{"formula": "gaseous InH(OH)2", "case": "name: hydridodihydroxoindium", "xc": "ωB97M-V//ωB97X-D3(BJ)", "In 5p share of the extra electron's orbital in the relaxed anion [%]": 41, "In 5s share of the extra electron's orbital in the relaxed anion [%]": 26, "O 2p share of the extra electron's orbital in the relaxed anion [%]": 14, "H 1s share of the extra electron's orbital in the relaxed anion [%]": 10, "share of the extra electron's orbital in the relaxed anion that lies outside the free atoms' occupied shells [%]": 8, "root-mean-square radius of the extra electron's orbital in the relaxed anion [Å]": 2.1}
{"formula": "amorphous InGaZnO4 cooled from the melt at 270 K/ps", "case": "Ga atom (bonded to 4 O; 2.51 Å from the defect) at an O vacancy (charge +2; the missing O was bonded to 1 In, 1 Ga and 1 Zn; nearest metals In at 1.9 Å, Zn at 2.0 Å, Ga at 2.5 Å, Ga at 3.1 Å and Ga at 3.3 Å)", "xc": "HSE06 on r²SCAN geometries", "remark": "such values missed their lab check; a learned potential made the glass", "quadrupole coupling C_Q of ⁷¹Ga [MHz]": 21.5}
{"formula": "MoOCl3 adsorbate on a tetragonal MoSi2(112) slab with Si termination and a pre-existing O adlayer of 12.1 atoms nm⁻²", "case": "1.24 nm² cell", "xc": "r²SCAN+rVV10//rev-vdW-DF2", "remark": "the same calculation in rev-vdW-DF2 missed its lab check on clean surfaces; the surface itself rearranges; it may split as it lands; an adsorbed state may be short-lived; the layer has a lower arrangement that the search missed; may include a further rebuilding of the surface; it binds differently on the clean surface", "change in adsorption energy from the clean surface (positive if weaker) [eV]": 2.67}
{"formula": "amorphous oxide with a metal composition of In:Ga:Zn = 10:1:1", "case": "Zn atom (bonded to 4 O; 3.23 Å from the defect) at interstitial H (charge +1; as a hydroxyl; nearest metals In at 2.6 Å, In at 2.6 Å, Ga at 2.7 Å, In at 3.1 Å and Zn at 3.2 Å)", "xc": "r2SCAN meta-GGA", "remark": "not checked against measurements; a learned potential made the glass; without the cell's charged background, about 0.2 eV higher per unit of positive charge; with the core hole its sign may differ", "initial-state Zn 1s binding-energy shift (relative to its element's mean in the defect-free film) [eV]": 0.02, "initial-state Zn 1s binding-energy shift (relative to the same atom without the defect) [eV]": 0.02}
{"formula": "the gas-phase dissociative electron attachment e⁻ + ZrHF2 → ZrF2 + H⁻", "xc": "ωB97M-V//ωB97X-D3(BJ)", "remark": "not checked against measurements; a ground state's spin is unsure", "thermochemical threshold energy at 0 K [eV]": 2.50}
{"formula": "wurtzite ZnO", "sg": "P63mc", "case": "N on O's site next to a vacancy of Zn, charge +1, spin 1, about C1 symmetry, nucleus: O with 4 Zn at 1.93 to 1.99 Å, 3.38 Å from the atom with the most spin", "xc": "HSE06 hybrid DFT", "principal ¹⁷O hyperfine value (smallest in size) [MHz]": -1.94, "principal ¹⁷O hyperfine value (middle in size) [MHz]": -2.04, "principal ¹⁷O hyperfine value (largest in size) [MHz]": -5.64, "core-polarization part of the isotropic ¹⁷O hyperfine coupling [MHz]": 0.86}
{"formula": "polar orthorhombic (Pca21) ZrO2 with Ti on 12.5% of the cation sites", "case": "stress-free, one quasi-random Zr28Ti4O64 cell", "xc": "r²SCAN+rVV10", "remark": "not checked against measurements", "computed band gap (counting any defect levels) [eV]": 3.34}
{"formula": "reaction MoCpN* → Mo(Cp)* + N* on Mo(110)", "xc": "r²SCAN+rVV10//rev-vdW-DF2", "remark": "the same calculation in rev-vdW-DF2 missed its lab check", "activation barrier from the adsorbed reactant [eV]": 1.02}